Computed values

We ran DFT (PBE) on ordered Sc0.8Al0.2N [R-3m] (+2% biaxial strain in the (0001) plane) (remark: doubtful: the gap is so narrow that the bands may be crossed or inverted) and found that its computed Eg (direct) is 1.357 eV.